Within transition-state theory with Eckart tunneling on ωB97M-V//ωB97X-D3(BJ), the gas-phase silylation Si(CH3)3(N(CH3)2) + SiH4 → CH3N(CH3)Si(CH3)2SiH3 + CH4 (remark: not checked against measurements) is found to have a log10 of the rate constant in cm³ molecule⁻¹ s⁻¹ (100 °C, high-pressure limit) of -56.9, a log10 of the rate constant in cm³ molecule⁻¹ s⁻¹ (200 °C, high-pressure limit) of -47.8, a log10 of the rate constant in cm³ molecule⁻¹ s⁻¹ (300 °C, high-pressure limit) of -41.8 and a log10 of the rate constant in cm³ molecule⁻¹ s⁻¹ (400 °C, high-pressure limit) of -37.6.
Within ωB97M-V//ωB97X-D3(BJ), the Co(SiH3)⁺ + CO + 2e⁻ channel in electron ionization of gas-phase Co(SiH3)(CO) (remark: not checked against measurements) is found to have a thermochemical threshold energy at 0 K of 8.84 eV.
an extra Cd atom in amorphous SiO2 (charge 0, mean over cells) was studied in r2SCAN (remark: a learned potential made the glass), where its Bader charge of Cd (at the transition state of migration) equals 0.16 e, its net spin moment (at the transition state of migration) equals 0 μB, its distance from Cd to its nearest atom (at the transition state of migration) equals 2.65 Å and its strain energy of the glass (at the transition state of migration) equals 0.52 eV.
A Zn atom (bonded to 4 O; 2.50 Å from the defect) at interstitial H (charge -1; as a hydroxyl; nearest metals Zn at 2.3 Å, Zn at 2.3 Å, Zn at 2.5 Å, In at 2.6 Å and Ga at 2.7 Å) in amorphous indium gallium zinc oxide with an atomic ratio of In:Ga:Zn = 5:1:6 was studied in r2SCAN (remark: not checked against measurements; a learned potential made the glass; it may ionize in a larger cell; metals trap two of the electrons, and in HSE06 such forms are almost never as stable as charge +1; includes a lasting rearrangement of the glass; without the cell's charged background, about 0.2 eV higher per unit of positive charge; with the core hole its sign may differ), where its initial-state Zn 1s binding-energy shift (relative to its element's mean in the defect-free film) equals 0.15 eV and its initial-state Zn 1s binding-energy shift (relative to the same atom without the defect) equals 0.14 eV.
Se on O's site in alpha-Al2O3 in R-3c (net spin 1 μB at charge +5 and 0 μB at charge +4) was studied in DD-r2SCAN (remark: it has rearranged away from the named sites; an unsure charge correction; such values missed their lab check), where its emission width at 0 K (electron capture at charge +5) equals 0.60 eV.
Within HSE06 (partly with r2SCAN force constants) + T-matrix and Boltzmann transport, substitutional arsenic on the nitrogen site (AsN) in cubic boron nitride (neutral defects at 1e20 cm⁻³) (remark: the same calculation in r2SCAN missed its lab check) is found to have a lattice thermal conductivity at 200 K of 564 W/(m K), a lattice thermal conductivity at 400 K of 314 W/(m K) and a lattice thermal conductivity at 600 K of 268 W/(m K).
Within B2GP-PLYP-D3(BJ)//ωB97X-D3(BJ), gaseous ScCl (name: scandium monochloride) (remark: a ground state's spin is unsure) is found to have an electronic energy of the triplet relative to the singlet of 0.03 eV.
missing O atom near the interface of amorphous Al2O3 with amorphous InGa3Zn2O8 (distance from interface 2 into the amorphous Al2O3: 0.4 Å) was studied in HSE06 (remark: one site in one model; one charge is only metastable; includes a wider rearrangement of the stack; a lower structure may be missing; this method missed its lab check), where its transition level above valence band of amorphous InGa3Zn2O8 (+2/+1) equals 4.52 eV.
an added Zn atom in a-Si4O5N2 (Fermi energy at midgap) was studied in DD-PBE0 on r2SCAN geometries (remark: not checked against measurements; a learned potential made the glass; no lower charge was tried), where its most stable charge state equals 0.00 e.
As_Rh in the outermost atomic layer of Rh(111) was studied in BEEF-vdW on rescaled rev-vdW-DF2 geometries (remark: the same calculation in rev-vdW-DF2 missed its lab check on pure metals), where its substitution energy (As taken from gaseous AsH3 minus 3/2 H2, Rh returned to solid Rh) equals -2.07 eV and its segregation energy (from the like site 4.3 Å deep, negative if this site is favored) equals -1.31 eV.
An In atom (bonded to 5 O; to 6 O without the defect; 2.58 Å from the defect) at interstitial H (charge +1; as a hydroxyl; nearest metals Ga at 2.3 Å, Zn at 2.5 Å, In at 2.6 Å, In at 2.9 Å and Ga at 2.9 Å) in amorphous indium gallium zinc oxide with an atomic ratio of In:Ga:Zn = 1:3:6 was studied in r2SCAN (remark: such values missed their lab check, which had only other elements; a learned potential made the glass), where its quadrupole coupling C_Q of ¹¹⁵In equals 201 MHz and its field-gradient asymmetry η equals 0.40.
Within ωB97M-V/SMD//B3LYP-D4, the fourth transition state in the aqueous cleavage of the Si-O bond of Si(OSiH3)F2-OSiH3 (a cluster model of SiO2) by water (helped by HF) (3 further explicit waters, etchant at 1 mol/L, associative path; at this point: Si-O breaks) is found to have a Si-O Wiberg bond order (bond to the leaving group) of 0.21, an intrinsic atomic orbital charge on the central Si of 2.00 e and an intrinsic atomic orbital charge on the leaving O of -0.87 e.